DFT results

ScCd$_2$ in #191
functional: PBEsol
mean density of states in a window of roughly ±0.2 eV centred on E$_F$: 0.773 states/eV per atom
average band velocity magnitude at E$_F$: 4.739 10⁵ m/s
VRH shear modulus G: 38.95 GPa
Young's modulus (Voigt–Reuss–Hill average): 99.19 GPa
C$_{11}$: 150.7 GPa
C$_{12}$: 55.05 GPa

MnFe$_2$ZnN in #123
functional: SCAN
mean density of states in a window of roughly ±0.2 eV centred on E$_F$: 0.456 states/eV per atom
spin polarization P close to the Fermi level: -65.50 %
maximum atom-resolved spin moment: 3.403 μ_B

Ga$_2$AlPSb$_2$ in #156, in the Ga$_2$AlPAs$_2$ lattice
functional: PBEsol
mean density of states in a window of roughly ±0.2 eV centred on E$_F$: 0.066 states/eV per atom

Sn$_3$SiGe$_4$ in #25, under 6 GPa pressure
functional: vdW-DF-cx
mean density of states in a window of roughly ±0.2 eV centred on E$_F$: 0.041 states/eV per atom

Ti$_2$PtAl$_3$ in #156
functional: PBEsol
mean density of states in a window of roughly ±0.2 eV centred on E$_F$: 0.632 states/eV per atom
VRH shear modulus G: 42.21 GPa
Young's modulus (Voigt–Reuss–Hill average): 113.5 GPa
C$_{11}$: 170.1 GPa
C$_{12}$: 102.6 GPa
C$_{13}$: 69.91 GPa

Ta$_5$Cr in #123
functional: MS-PBEl
mean density of states in a window of roughly ±0.2 eV centred on E$_F$: 1.232 states/eV per atom

NbCo$_2$Cu in #225, under biaxial strain of +0.75% in the (001) plane
functional: AM05
mean density of states in a window of roughly ±0.2 eV centred on E$_F$: 0.376 states/eV per atom
average band velocity magnitude at E$_F$: 3.504 10⁵ m/s
E(ε) − E(0): 0.607 meV atom⁻¹
mean biaxial stress (tension positive): 1.012 GPa

Y$_2$Co$_3$Al in #166
functional: MS-B86bl
mean density of states in a window of roughly ±0.2 eV centred on E$_F$: 0.847 states/eV per atom

Co$_2$Fe$_3$ in #12
functional: rev-vdW-DF2
mean density of states in a window of roughly ±0.2 eV centred on E$_F$: 0.865 states/eV per atom
spin polarization P close to the Fermi level: -54.97 %
maximum atom-resolved spin moment: 2.510 μ_B

Ca$_2$Sn$_2$GeP in #99
functional: optB88-vdW
mean density of states in a window of roughly ±0.2 eV centred on E$_F$: 0.447 states/eV per atom

PdCo8 in I4/mmm
functional: r²SCAN+rVV10
mean density of states in a window of roughly ±0.2 eV centred on E$_F$: 0.726 states/eV per atom
spin polarization P close to the Fermi level: -64.50 %
maximum atom-resolved spin moment: 1.968 μ_B

RhNi2Al3 in P-3m1
functional: LDA
mean density of states in a window of roughly ±0.2 eV centred on E$_F$: 0.532 states/eV per atom

NbZn$_2$Al in #123
functional: HSE06
mean density of states in a window of roughly ±0.2 eV centred on E$_F$: 0.179 states/eV per atom
average band velocity magnitude at E$_F$: 8.611 10⁵ m/s

Ag$_3$Sc$_2$Au$_2$Zn in #115
functional: PBEsol
mean density of states in a window of roughly ±0.2 eV centred on E$_F$: 0.454 states/eV per atom
VRH shear modulus G: 38.62 GPa
Young's modulus (Voigt–Reuss–Hill average): 104.4 GPa
C$_{11}$: 151.1 GPa
C$_{12}$: 88.11 GPa
C$_{13}$: 108.1 GPa

Hf$_4$NiAl in #97
functional: rVV10
mean density of states in a window of roughly ±0.2 eV centred on E$_F$: 1.153 states/eV per atom

NiSe2 in P-3m1, -1.2% biaxial strain in the (0001) plane
functional: mBEEF
mean density of states in a window of roughly ±0.2 eV centred on E$_F$: 0.420 states/eV per atom
average band velocity magnitude at E$_F$: 4.776 10⁵ m/s

Ga5N4As in I-4m2
functional: r2SCAN
mean density of states in a window of roughly ±0.2 eV centred on E$_F$: 0.070 states/eV per atom

VPd in #51, ε_[100] = +0.75%, uniaxial
functional: AM05
mean density of states in a window of roughly ±0.2 eV centred on E$_F$: 1.238 states/eV per atom
average band velocity magnitude at E$_F$: 2.725 10⁵ m/s
E(ε) − E(0): 0.686 meV atom⁻¹
longitudinal stress in uniaxial tension (+) or compression (−): 2.178 GPa

Pd5SnSe2 in I4/mmm, -3% biaxial strain in the (001) plane
functional: r²SCAN+D3(BJ)
mean density of states in a window of roughly ±0.2 eV centred on E$_F$: 0.322 states/eV per atom
E(ε) − E(0): 16.85 meV atom⁻¹
mean biaxial stress (tension positive): -5.777 GPa

Hf$_2$AlC in #160, in the Hf$_2$GaC lattice
functional: r²SCAN-L
mean density of states in a window of roughly ±0.2 eV centred on E$_F$: 0.269 states/eV per atom
average band velocity magnitude at E$_F$: 5.680 10⁵ m/s

PdAg$_2$ in #164
functional: LDA
mean density of states in a window of roughly ±0.2 eV centred on E$_F$: 0.382 states/eV per atom

Mo$_4$AuC$_2$As in #187
functional: SCAN
mean density of states in a window of roughly ±0.2 eV centred on E$_F$: 0.580 states/eV per atom

fluorite-type PtIn$_2$, under biaxial strain of +2.4% in the (111) plane
functional: r²SCAN-L
mean density of states in a window of roughly ±0.2 eV centred on E$_F$: 0.399 states/eV per atom
average band velocity magnitude at E$_F$: 10.86 10⁵ m/s
mean biaxial stress (tension positive): 2.643 GPa

Rh3NiGa2 in P-3m1
functional: LDA
mean density of states in a window of roughly ±0.2 eV centred on E$_F$: 1.121 states/eV per atom
maximum atom-resolved spin moment: 0.000 μ_B